Calculated properties

1. (100)-oriented CaZn2GaAl surface in I-4m2, tetragonal, 10.1 Å film: DFT (LDA) E_vac − EF 3.73 eV
2. (010)-oriented Sc3Ru2Co surface in Cmmm, orthorhombic, 13.3 Å film: DFT (r2SCAN) E_vac − EF 4.17 eV
3. (110)-oriented ScIrBi surface in F-43m, cubic, 4.5 Å film: DFT (PBEsol) E_vac − EF 3.94 eV
4. (110)-oriented BaPdZnSb2 surface in P4/nmm, tetragonal, 9.5 Å film: hybrid DFT (HSE06) E_vac − EF 3.55 eV